First-principles data

An oxygen–oxygen defect pair (O_i–O_i) in monoclinic ZrO2 (charge +1, spin 1/2, about C1 symmetry, nucleus: Zr with 8 O at 2.10 to 2.28 Å, 2.22 Å from the atom with the most spin) was studied in r2SCAN on HSE06 geometries (remark: the isotropic part lacks core polarization; in a test radical the isotropic part was over 25% off the all-electron value), where its ⁹¹Zr anisotropic hyperfine coupling constant b (A∥ = a + 2b) equals -0.32 MHz.